TASK run on extra hydrogen atom in an interstitial position near the (001) Si/SiO2 boundary (atomistic model 2), 3.9 Å into the amorphous SiO2 from interface 1, bonded to 1 H at charge +1, bonded to 1 H at charge -1 (remark: one site in one model; its rebonding leaves an atom further out short of a bond; the defect moves or rebonds away from this site; the same calculation in HSE06 missed its lab check) finished: thermodynamic charge-state transition energy (0/-1) from the top of the silicon valence band = 0.73 eV